Computed values

[optB88-vdW] rhombohedral Bi (space group R-3m), K substituting for Bi, 1 in 32: density of states N(E) averaged over approximately EF ± 0.4 eV = 0.306 states/eV per atom
[LAK] GaCrB2O6 (space group #148): highest spin magnetic moment among all atomic sites = 2.875 μB
[PBEsol+U] nickel orthovanadate (Ni3V2O8) (space group #64), Ti incorporated on the vanadium sublattice (Ti_{V}), 1 in 4: total spin moment per cell = 11 μB, highest spin magnetic moment among all atomic sites = 1.768 μB
[HSE06 hybrid DFT] AuCu2RuLa4 (space group #25): density of states N(E) averaged over approximately EF ± 0.4 eV = 0.627 states/eV per atom, formation energy referenced to the Pmm2 phases of La4RuCu3 and La4RuAu3 = 1.204 meV per atom
[r²SCAN+D3(BJ)] PtNbS2Se2 (space group #8): a-axis length = 13.12 Å, unit cell dimension b = 3.504 Å, unit-cell parameter c = 6.001 Å, ρ = 6.865 g cm⁻³, mean NN distance = 2.430 Å, mean nearest-neighbour (NN) distance of selenium for a coordination number of 3 = 2.598 Å
[DFT (PBEsol)] Tl5BiSe4 (space group C2/m): shortest interatomic contact = 2.913 Å
[r2SCAN meta-GGA] Ga2AgRhLa (space group #129): theoretical bandgap = 0.00 eV
[r2SCAN meta-GGA] MnNaKH6 (space group #216) (remark: doubtful): hole effective mass (harmonic mean over directions) = 1.928 m₀
[DFT (PBEsol)] MnPdLaGe2(100) slab (space group #119), 8.5 Å film: density of states N(E) averaged over approximately EF ± 0.2 eV = 0.801 states/eV per atom, spin polarization near the Fermi level = -11.43 %, highest spin magnetic moment among all atomic sites = 3.256 μB
[MGGAC] Au2AgIn (space group I-4m2), (100) surface, 10.2 Å film: vacuum work function = 4.48 eV
[HSE06 hybrid DFT] Zn6SSe5 (space group Pmm2), neutral Se vacancy (site 1 of 3), 24-atom cell: average outward displacement of the defect's nearest neighbors = -0.196 Å, largest displacement of a host atom = 0.745 Å
[r2SCAN meta-GGA] Al5In3PAs7 (space group #8), neutral Al on the As site (AlAs) (site 7 of 7), 48-atom cell (remark: doubtful: the moment doesn't fit the electron count, so bands are partly filled on this k-mesh): total spin moment per cell = 1.778 μB, highest spin magnetic moment among all atomic sites = 0.320 μB
[DFT-LDA] Ga3In4As2Sb5 (space group #1), neutral As vacancy (VAs) (next to 4 Ga and 2 In), 28-atom cell: density of states N(E) averaged over approximately EF ± 0.4 eV = 0.454 states/eV per atom
[r2SCAN meta-GGA] Pd4RhY5(110) slab (space group #123), 9.8 Å film: theoretical bandgap = 0.00 eV
[r2SCAN meta-GGA] Ga2La6NO (space group #225), neutral La self-interstitial (La_{i}), 30-atom cell: density of states N(E) averaged over approximately EF ± 0.4 eV = 0.666 states/eV per atom
[HSE06 hybrid DFT] ZnIn2Se2S2 (space group Cmm2): hole effective mass (harmonic mean over directions) = 0.411 m₀, formation energy referenced to the P-42m phases of ZnIn2Se4 and ZnIn2S4 = 3.682 meV per atom
[r2SCAN meta-GGA] scandium sesquiselenide (Sc2Se3) (space group #70), (001) facet, 22.8 Å film: E_surf = 0.49 J/m2
[DFT (PBEsol)] CaBa2B2S6(100) slab (space group #12), 14.9 Å film: E_surf = 0.51 J/m2
[TM] In3Os (space group #136): theoretical bandgap = 0.39 eV
[DFT-LDA] Pb3O4 (space group P42/mbc), Zr substituting for Pb (6-fold site), 1 in 12 (remark: doubtful: it includes the strain energy of another functional's geometry): substitution energy E_sub = -7.66 eV
[DFT (PBEsol)] Pt2RhMg3 (space group #164), neutral Pt vacancy (VPt) (site 2 of 3), 48-atom cell, from the pure elements: energy of formation = 1.75 eV
[BLYP] AgIrRu6 (space group #123), neutral Ir vacancy (VIr), 32-atom cell, from the pure elements (remark: doubtful: it includes the strain energy of another functional's geometry): energy of formation = 2.02 eV
[r2SCAN meta-GGA] Sc5GeTe4(110) slab (space group #87), 12.9 Å film: mean NN distance = 2.760 Å, extent of the slab's atomic coordinates along the surface normal = 12.04 Å, shortest interatomic contact = 2.586 Å
[DFT (PBEsol)] VTa2O6 (space group #12), neutral O vacancy (Vac_{O}) (next to 1 Ta), 36-atom cell: total spin moment per cell = 11.93 μB, highest spin magnetic moment among all atomic sites = 2.145 μB